At the r2SCAN+U level, Ti₃Cr₂Na₃O₁₀ (space group P2/m, #10) shows a largest local moment of 2.76 μB, a saturation magnetization of 0.00 T and an energy by which FM order is favored over the best competing order of -112 meV per magnetic atom.

At the r²SCAN level, ZnNa₂SiO₄ (space group Pc, #7) shows a net magnetization of 0.00 Bohr magnetons per atom.

At the r2SCAN+U level, Ca2Fe2O5 (space group P21/m) shows a net magnetization of 0.00 Bohr magnetons per atom.

According to r2SCAN+D4, BiTeCl (space group P3m1) has a V/N of 33.5 Å3/atom.

According to r²SCAN, SnAgBa (space group P6̄m2, #187) has a B_0 of 37 GPa.

According to r2SCAN+U, PdMnRb₂Cl₆ (space group P4/mmm, #123) has a V/N of 25.1 Å3/atom.

At the r²SCAN level, trippkeite CuAs₂O₄ shows a density ρ of 4.41 g/cm³, a decomposition energy (negative if stable) of -6 meV atom⁻¹ and an E_coh of 4.13 eV atom⁻¹. In experiments on it, the density is 4.49 g/cm³ (trippkeite, single crystal).

According to GGA-PBE, OsReTaHf (space group Pnma, #62) has a V/N of 16.8 Å3/atom.